Task: estimate the LAK result for ThTlAuSe3 in Cmcm.
Answer: hole mass (harmonic mean over directions) 1.266 m_e

Task: estimate the HSE06 result for orthorhombic Au2SnS2Se in #36 (remark: doubtful).
Answer: mean electron mass 0.42 m_e

Q: What does PBEsol give for a 2D sheet of ordered BiOCl0.5Br0.5 (biaxially strained in plane by -2%) (remark: doubtful)?
A: The electron affinity is 4.5 eV.

Task: estimate the PBEsol result for tetragonal rubidium thallium chloride Rb2TlCl5 in #107.
Answer: volume 33 Å³/atom